First-principles data

crystal; space group; system; method; remark; result
Mo2O15P4; P21; -; r2SCAN+U; -; "spontaneous polarization 0.0 μC/cm²; upper bound on the polarization switching barrier 1.2 meV/atom"
CdHg2S2Se; Cmc21; -; r2SCAN+rVV10; -; "dω_max/dP 7.4 cm-1/GPa; Grüneisen constant of the highest-frequency vibration 1.53; lowest mode Grüneisen parameter γi, excluding modes below 50 cm-1 1.1; bulk modulus B 59 GPa"
Ba3Ta6Si4O26; P-62m; -; r2SCAN; -; "ion-clamped dielectric constant 3.83; ionic dielectric constant ε_ion 51.6; index of refraction 1.96; optical birefringence 0.138; sub-bandgap reflectance 0.105; clamped-ion polarisability 63.3 Å³ per formula unit"
As2Ge2Te5; P-3m1; -; r2SCAN+rVV10; -; bulk modulus B 37 GPa
ordered Mg0.125Zn0.875O; P3m1; -; r2SCAN; -; "mean linear CTE at 300 K 4.0 10⁻⁶/K; linear thermal expansivity α averaged over the range 300–1000 K 5.6 10⁻⁶/K; αL (full QHA, 300 K) 4.1 10⁻⁶/K; Grüneisen parameter γ at 300 K 0.62; isochoric temperature derivative of pressure at 300 K 1.7 MPa/K; ZPE-induced relative change in equilibrium volume 0.73 % of volume"
CoMg6MnO8; P4/mmm; at 600 kelvin; r2SCAN+U; -; "median mean free path (MFP) of heat-conducting phonons 49 nm; median phonon group velocity (heat-carrying modes) 5.1 km s⁻¹; median τph (heat carriers) 10 ps"
Zn3Se2S; Cc; -; r2SCAN; signs depend on the cell's orientation; "piezoelectric matrix element e11 (stress-charge form) 0.03 C/m²; piezoelectric matrix element e12 (stress-charge form) -0.03 C/m²; piezoelectric matrix element e13 (stress-charge form) 0.00 C/m²; piezoelectric matrix element e15 (stress-charge form) 0.02 C/m²; piezoelectric matrix element e24 (stress-charge form) 0.03 C/m²; piezoelectric matrix element e26 (stress-charge form) -0.03 C/m²"
Cr3S5Tl; C2/m; -; r2SCAN; -; magnetic moment 0.00 μ_B/atom
NiO5Ti2; C2/c; at 600 kelvin; r2SCAN+U; -; "frequency ω at which the normalized cumulative κL of 100 nm grains reaches 50% 101 cm-1; frequency ω at which the normalized cumulative κL of 100 nm grains reaches 90% 311 cm-1"
CdZn4Se5; I-4m2; -; r2SCAN; -; "phonon cutoff frequency 241 cm-1; highest Γ-point LO phonon wavenumber 241 cm-1; mean phonon frequency 146 cm-1; Debye temperature from the mean lattice vibrational frequency 281 K; widest phononic band gap 0 cm-1; zero-point energy correction 27.2 meV/atom"
AlCr4S8Zn; F-43m; -; r2SCAN; -; "Zn-projected mean phonon frequency 147 cm-1; Al-projected mean phonon frequency 302 cm-1; Cr-projected mean phonon frequency 227 cm-1; S-projected mean phonon frequency 267 cm-1"
Ba3CaPdO6; R-3c; -; r2SCAN; -; mean longitudinal optical phonon energy 47 meV
cubic calcium titanium trioxide; -; -; r2SCAN; "has imaginary modes; without LO-TO splitting"; highest Γ-point phonon frequency 589 cm-1
P2Se; P21/m; -; r2SCAN+rVV10; -; "P-projected mean phonon frequency 286 cm-1; Se-projected mean phonon frequency 136 cm-1"
pyrochlore Mn2O7Tm2; -; at 600 kelvin; r2SCAN+U; -; "frequency ω at which the normalized cumulative κL of 100 nm grains reaches 50% 80 cm-1; frequency ω at which the normalized cumulative κL of 100 nm grains reaches 90% 426 cm-1"
Fe2O5Sr3; Immm; at 600 kelvin; r2SCAN+U; -; "lattice contribution to the thermal conductivity parallel to a 2.2 W m⁻¹ K⁻¹; κL,b 3.5 W m⁻¹ K⁻¹; c-axis lattice thermal conductivity 2.9 W m⁻¹ K⁻¹"